First-principles data

| formula | case | method | remark | result |
|---|---|---|---|---|
| the aqueous cleavage of the Sc-O bond of ScCl2(H2O)-OSc(OH)2(H2O) (a cluster model of Sc2O3) by H2O2 (keeping its O-O bond) | 3 further explicit waters, etchant at 1 mol/L, a path on which the metal first binds the new group | ωB97M-V/C-PCM//B3LYP-D4 | this method missed its lab check; in ωB97M-V/SMD it lies below a neighboring minimum, so is no barrier from that side; includes the metal's uptake of water; the metal may hold too few waters; forms with a further bridge, which can be much lower, were left out | Gibbs energy of the first transition state relative to the separated reactants (Sc-O forms, 25 °C) -119.0 kJ/mol; Gibbs energy of the second transition state relative to the separated reactants (H transfer, 25 °C) -145.1 kJ/mol |
| aqueous cleavage of the Ge-O bond of GeH(GeH3)2-OH (a cluster model of germanium) by water | model with 3 extra explicit waters, reacting associatively in pure water | r²SCAN-D4/SMD//B3LYP-D4 | this method missed its lab check; in ωB97M-V/SMD it lies below a neighboring minimum, so is no barrier from that side | Gibbs energy of the first transition state relative to the separated reactants (Ge-O forms and 2 H transfers, 25 °C) 86.2 kJ/mol; Gibbs energy of the second transition state relative to the separated reactants (Ge-O breaks and 2 H transfers, 25 °C) 86.1 kJ/mol |
| aqueous cleavage of the Si-O bond of SiH2(SiH3)-OH (a cluster model of silicon) by F⁻ | explicit solvation by 3 further H2O, 1 mol dm⁻³ etchant, by an associative mechanism | LC-ωPBE-D3(BJ)/SMD//B3LYP-D4 | this method missed its lab check | Gibbs energy of the first transition state relative to the separated reactants (Si-F forms, 25 °C) 55.8 kJ/mol; Gibbs energy of the product complex relative to the separated reactants (25 °C) 93.5 kJ/mol |
| Si–O bond scission in Si(CH3)F2-OSiH3, a molecular model of low-k organosilicate glass, via acidic hydrolysis with H3O⁺ in water | explicit solvation by 3 further H2O, 1 mol dm⁻³ etchant, by an associative mechanism | ωB97M-V/SMD//B3LYP-D4 | this method missed its lab check; in ωB97M-V/SMD it lies below a neighboring minimum, so is no barrier from that side; probably too high, as the hydronium must stay beside the bond | Gibbs energy of the first transition state relative to the separated reactants (Si-O forms, 25 °C) 81.4 kJ/mol; Gibbs energy of the third transition state relative to the separated reactants (Si-O breaks and H transfer, 25 °C) 84.5 kJ/mol |
| the aqueous cleavage of the Ge-N bond of GeF3-NH2 (a cluster model of the oxidised surface of a nitride of Ge) by F⁻ | 3 further explicit waters, etchant at 1 mol/L, associative path | DLPNO-CCSD(T)/CBS//B3LYP-D4 plus ωB97M-V/SMD solvation | this method missed its lab check; no saddle was found, so a constrained structure stands in for it | Gibbs energy of the first transition state relative to the separated reactants (Ge-O forms, 25 °C) 28.4 kJ/mol |
| reaction of SiH(SiH3)F-SiH3 with H2O2/HF in water (Si-Si bond oxidation, silicon cluster model) | 3 additional explicit water molecules, 1 M preassociated etchant, stepwise oxidation | PBE0-D3(BJ)/SMD//B3LYP-D4 | this method missed its lab check; in ωB97M-V/SMD it lies below a neighboring minimum, so is no barrier from that side | Gibbs energy of the first transition state relative to the separated reactants (Si-O forms and H transfer, 25 °C) 40.4 kJ/mol |
| Sn-O scission by HBr(aq) in Sn(CH3)(OH)2-OSn(OH)2CH3 (Sn-oxo resist cluster model) | microsolvated by 3 additional H2O, c(preassociated etchant) = 1 mol/L, entering ligand first adds to the metal center | PBE0-D3(BJ)/SMD//B3LYP-D4 | this method missed its lab check; includes the metal's uptake of water; the metal may hold too few waters; forms with a further bridge, which can be much lower, were left out | Gibbs energy of the first transition state relative to the separated reactants (Sn-Br forms, 25 °C) -25.4 kJ/mol; Gibbs energy of the second transition state relative to the separated reactants (Sn-O breaks, 25 °C) -31.6 kJ/mol |
| Si-Si bond oxidation in an aqueous medium with HO2⁻ as the oxidant (silicon represented by a SiF3-SiH(SiH3)2 cluster) | with 3 extra water molecules treated explicitly, 1 mol L⁻¹ etchant, oxidation via a multistep mechanism | r²SCAN-D4/SMD//B3LYP-D4 | this method missed its lab check; no saddle was found, so a constrained structure stands in for it | Gibbs energy of the first transition state relative to the separated reactants (Si-O forms, 25 °C) 18.8 kJ/mol |
| aqueous-phase acidic Si–Cl hydrolysis with H3O⁺ in a Si(SiH3)3–Cl cluster representing silicon after halogen etching | explicit solvation by 4 further H2O, 1 mol dm⁻³ etchant, by an associative mechanism | LC-ωPBE-D3(BJ)/SMD//B3LYP-D4 | this method missed its lab check; in ωB97M-V/SMD it lies below a neighboring minimum, so is no barrier from that side; probably too high, as the hydronium must stay beside the bond | Gibbs energy of the first transition state relative to the separated reactants (Si-O forms, 25 °C) 43.2 kJ/mol |
| wet-etch step in which aqueous F⁻ breaks the Si-Ge bond of the SiGe cluster model SiH2(GeH3)-GeH3 | no explicit water beyond the model, etchant concentration 1 mol·L⁻¹, associative mechanism | ωB97M-V/SMD//B3LYP-D4 | this method missed its lab check; no saddle was found, so a constrained structure stands in for it; with so few waters the separated reactants lie too high, so the etchant seems too reactive | Gibbs energy of the first transition state relative to the separated reactants (Si-F forms, 25 °C) 20.0 kJ/mol; Gibbs energy of the second transition state relative to the separated reactants (Si-Ge breaks, 25 °C) -9.5 kJ/mol |
| aqueous AlCl2(H2O)-NHAl(OH)2(H2O) + HCl reaction (Al–N cleavage, AlN cluster model) | microsolvated by 3 additional H2O, c(preassociated etchant) = 1 mol/L, entering ligand first adds to the metal center | r²SCAN-D4/SMD//B3LYP-D4 | this method missed its lab check; includes the metal's uptake of water; the metal may hold too few waters; forms with a further bridge, which can be much lower, were left out | Gibbs energy of the first transition state relative to the separated reactants (Al-Cl forms, 25 °C) -3.2 kJ/mol; Gibbs energy of the intermediate relative to the separated reactants (with the bond whole and a new group other than water on the metal, 25 °C) -8.8 kJ/mol; Gibbs energy of the second transition state relative to the separated reactants (Al-N breaks, 25 °C) 44.2 kJ/mol; Gibbs energy of the product complex relative to the separated reactants (25 °C) -66.1 kJ/mol |
| ring SiF2O(SiH2O) (cluster model of strained SiO2), Si-O bond of SiF2-O, hydrolysis in water assisted by H3PO4 | explicit solvation by 3 further H2O, 1 mol dm⁻³ etchant, by an associative mechanism | LC-ωPBE-D3(BJ)/SMD//B3LYP-D4 | this method missed its lab check; no saddle was found, so a constrained structure stands in for it; in ωB97M-V/SMD it lies below a neighboring minimum, so is no barrier from that side | Gibbs energy of the first transition state relative to the separated reactants (Si-O forms, 25 °C) 27.3 kJ/mol |